According to ωB97X-V, the reactant complex of the gas-phase oxidative addition Ni(PF3)3 + CH3CH2I → Ni(C2H5)I(PF3)3 (singlet) has a length of the C–I bond that is cleaved in the reaction of 2.14 Å, a C-I Mayer bond order (bond broken by the reaction) of 1.00, a Ni–C distance (bond formed in the reaction) of 3.73 Å, a Ni-C MBO (bond formed on reaction) of 0.00, a Ni–I distance (bond formed in the reaction) of 2.58 Å and a Ni-I MBO (bond formed on reaction) of 0.50.